Computed values

Calculations on Ge-II with r2SCAN+rVV10 yield a magnetic moment per atom of 0.00 Bohr magnetons per atom.
With HSE, we obtain for ErMn2O5 (space group Pbam) (remark: 4f moments left out) a magnetic moment per atom of 0.00 Bohr magnetons per atom.
With HSE, we obtain for Rh₇Mn₆La₂SbO₂₄ (space group P-1, no. 2) (remark: the magnetic order is undecided) a magnetic moment per atom of 0.15 Bohr magnetons per atom.
With r2SCAN+rVV10, we obtain for TlGd₃O (space group Pm-3m, no. 221) a magnetic moment per atom of 0.00 Bohr magnetons per atom.
Calculations on AlTlSc₄ (space group P-6m2, no. 187) with r²SCAN yield a magnetic moment per atom of 0.30 Bohr magnetons per atom.
Calculations on Ni₆ErGe₄ (space group P-6m2, no. 187) with r²SCAN (remark: 4f moments left out) yield a magnetic moment per atom of 0.00 Bohr magnetons per atom.
Calculations on Sn₄Ag₄Lu₃ (space group Immm, no. 71) with r²SCAN yield a magnetic moment per atom of 0.00 Bohr magnetons per atom.
With r²SCAN, we obtain for Th₂Dy (space group P-3m1, no. 164) (remark: 4f moments left out) a magnetic moment per atom of 0.00 Bohr magnetons per atom.
With HSE06+D3, we obtain for CdBi₄Te₇ (space group P-3m1, no. 164) a magnetic moment per atom of 0.00 Bohr magnetons per atom.
With r²SCAN, we obtain for Ni₂Zr₂Sc (space group C2/m, no. 12) a magnetic moment per atom of 0.00 Bohr magnetons per atom.
With r²SCAN, we obtain for ZnCu₂Sc (space group P6₃/mmc, no. 194) a magnetic moment per atom of 0.00 Bohr magnetons per atom.
Calculations on BiAl₈As₇ (space group F-43m, no. 216) with r2SCAN+rVV10 yield a magnetic moment per atom of 0.00 Bohr magnetons per atom.